First-principles data

When AcAgOS (P4/nmm) is calculated with DFT (r2SCAN), the density is 7.91 g/cm3, the signed distance to the hull of all other phases (positive above) is -38 meV/atom and the energy of cohesion is 5.27 eV per atom. When aluminium selenate (Al$_2$(SeO$_4$)$_3$) (R$\bar{3}$) is calculated with DD-RSH-CAM with spin-orbit coupling, the computed DD-RSH-CAM direct–fundamental gap difference E$_g$,dir − E$_g$ is 0.00 eV. We ran r2SCAN+rVV10 on shandite-type Pd$_3$Tl$_2$S$_2$ and found that its plasma frequency along the a axis is 2.95 eV, its ω$_p$,b is 2.95 eV, its ω$_p$,c is 2.76 eV and its highest Drude plasma frequency along any direction is 2.95 eV. We ran DFT (r2SCAN) on calcium ferrate(VI) (CaFeO$_4$) (P2/c) and found that its net magnetic moment μ is 0.00 μ_B/atom. When bismuth tetratitanate (Bi$_2$Ti$_4$O$_{11}$) (C2/m) is calculated with r2SCAN with independent particles and HSE06's gap, where absorption reaches 1 per μm (remark: by direct transitions alone, 0.65 eV above the indirect gap), the E(α = 1 μm⁻¹) is 4.22 eV. We ran Meep, on r2SCAN on tantalum(IV) telluride (TaTe$_2$) (P6$_3$mc) and found that its wire grid polariser extinction ratio (ER) at 365 nm is 28.0 dB and its wire grid polariser transmission at 365 nm is 63 %. When K$_5$CuI$_4$ (I4/mmm) is calculated with r2SCAN+rVV10, the V/N is 42.1 A^3/atom. When SrLaZnRuO$_6$ (P2$_1$) is calculated with DFT (r2SCAN), the maximum on-site magnetic moment is 1.53 μB, the saturation magnetisation μ_0M_s is 0.00 T and the energy change from FM to the most stable non-FM ordering is -17 meV per magnetic atom.